Simulation summary

tetragonal Ti5Mn4Sn (#123) by DFT-r2SCAN -> average volume per atom 15.7 Å³ per atom
orthorhombic CsAuF4 (#71) by r2SCAN + spin-orbit coupling -> valence-band spin-splitting energy 0.00 meV, linear-in-k valence-band spin-splitting parameter 0.00 eV Å, CB spin splitting 0.00 meV, conduction-band spin-splitting coefficient α 0.00 eV Å
rhombohedral Mn4CrF10 (#166) by r2SCAN+U shifted to the HSE06 gap -> n_⊥c (λ = 589 nm) 1.56, refractive index n in the crystallographic c direction at λ = 589 nm 1.57
tetragonal Sr2LaRh (#129) by DFT-r2SCAN -> formation energy -0.35 eV per atom